amorphous InGaZnO4, Zn atom (neighbours O at 1.99, 2.08, 2.14 and 2.21 Å; H at 1.72 Å; nearest metal In at 3.05 Å; 1.72 Å from the defect) at an O vacancy holding one H (charge -1; as H on metal; the missing O was bonded to 2 Ga and 1 Zn; nearest metals Ga at 1.9 Å, Zn at 2.1 Å, Ga at 2.7 Å, Ga at 3.1 Å and Zn at 3.4 Å)
functional: LAK on r2SCAN geometries
remark: such values missed their lab check; a learned potential made the glass; it may ionize in a larger cell; metals trap two of the electrons, and in HSE06 such forms are almost never as stable as charge +1
electric quadrupole interaction constant C_Q(⁶⁷Zn): -14.0 MHz
quadrupole asymmetry parameter η: 0.59

a-In-Zn-O (cation ratio In:Zn = 1:5), Zn atom (bonded to 4 O; 2.82 Å from the defect) at an O vacancy (charge 0; the missing O was bonded to 4 Zn; nearest metals Zn at 1.7 Å, Zn at 1.9 Å, Zn at 2.1 Å, Zn at 2.8 Å and Zn at 2.9 Å)
functional: DFT-r2SCAN
remark: such values missed their lab check; a learned potential made the glass; it may ionize in a larger cell
electric quadrupole interaction constant C_Q(⁶⁷Zn): 32.0 MHz
quadrupole asymmetry parameter η: 0.47